crystal & symmetry & case & method & result \\
\hline
liberite (Li₂BeSiO₄) & - & neutral V_Si center, under silicon-rich conditions & r2SCAN & ΔEf 13.97 eV \\
CaNiGe3 & I4mm & (001) surface, no spin & r2SCAN+rVV10 & surface formation energy 1.28 J/m2 \\